iridium (Ir) in Fm-3m, (111) cleavage with F occupying interstitial sites on the fracture plane, 3.91 F per nm² or 1 per 4 primitive cells of the plane, neutral cell, cut between atomic planes 2.22 Å apart | PBEsol on rescaled r2SCAN geometries (remark: not checked against measurements; may be of another magnetic state) | change in the work of rigid separation from the pure host value, per fluorine atom: -5.07 eV | critical stress σ_c for rigid cleavage, estimated at the r²SCAN peak-stress opening: 17.7 GPa | peak traction change Δσ_max/σ_max,0 relative to the pure crystal (estimated at the r²SCAN peak opening): -60.5 %